DFT results

At the LDA level, MoTaC₂ (P4/mmm) (remark: doubtful: it includes the strain energy of another functional's geometry) shows a ΔHf of -0.30 eV atom⁻¹.
At the PBE+D3(BJ) level, VBiSe₄ (P2₁/m) (initial structure: P21) shows a ΔHf of -0.28 eV atom⁻¹.
At the PBE level, NiPdGeSi (Pmn2₁) shows a ΔHf of -0.41 eV atom⁻¹.
At the LDA level, Mn₄PbSeTe₄ (R3m) shows a ΔHf of 0.07 eV atom⁻¹.
At the PBEsol level, Sr₃GeSe (P3m1) shows a ΔHf of -0.87 eV atom⁻¹.
According to r2SCAN, SnC (P63mc) (started as P63mc) has a ΔHf of 0.69 eV atom⁻¹.
At the MACE-MPA-0 (machine-learned potential) level, Re₂S₃Se (P-3m1) (remark: doubtful: it includes the strain energy of another functional's geometry) shows a ΔHf of -0.25 eV atom⁻¹.
According to r2SCAN+rVV10, Y2SnSiO7 (Cm) has a ΔHf of -3.12 eV atom⁻¹.
At the PBE level, In₃CuAg₂Au₉ (P3m1) shows a ΔHf of -0.03 eV atom⁻¹.
According to PBEsol, Ni₃CoGe₂Si₂ (Pm) has a ΔHf of -0.48 eV atom⁻¹.
According to PBEsol, Co₄N (Pm-3m) has a ΔHf of 0.01 eV atom⁻¹.
At the PBE level, Ag₂IBr (Imm2) shows a ΔHf of -0.33 eV atom⁻¹.
At the PBEsol level, SrZrPd2P2 (R3m) shows a ΔHf of -0.81 eV atom⁻¹.
At the SevenNet-l3i5 (machine-learned potential) level, Co₉Pt₂Mn (P-3m1) shows a ΔHf of -0.01 eV atom⁻¹.
According to vdW-DF-C09, HgS (P6₃mc) has a ΔHf of -0.36 eV atom⁻¹. As measured, HgS (phase not stated) has a formation enthalpy of -58.2 kJ/mol (298 K).
At the revPBE level, a 2D form of SnZrTe₄ shows a ΔHf of -0.49 eV atom⁻¹.
According to r2SCAN+D3(BJ), Sn₂MoTaS₈ (Pmm2) has a ΔHf of -0.56 eV atom⁻¹.
At the MACE-MPA-0 (machine-learned potential) level, BeSiCO (Amm2) shows a ΔHf of -1.01 eV atom⁻¹.
According to PBE, SrCaRu2O6 (I-42m) has a ΔHf of -1.77 eV atom⁻¹.
At the PBE level, AlGaAg₂S₄ (I-4) shows a ΔHf of -0.64 eV atom⁻¹.
According to r2SCAN, V2SiGe (Pmmm) (remark: doubtful: it includes the strain energy of another functional's geometry) has a ΔHf of -0.18 eV atom⁻¹.
At the PET-OMat-S (machine-learned potential) level, Ga₃SbAs₂ (P3m1) shows a ΔHf of -0.24 eV atom⁻¹.
At the PBE level, WNiPb₂O₆ (I4/m) shows a ΔHf of -1.46 eV atom⁻¹.
At the r2SCAN level, WMoO₅ (I4mm) (remark: doubtful: it includes the strain energy of another functional's geometry) shows a ΔHf of -1.97 eV atom⁻¹.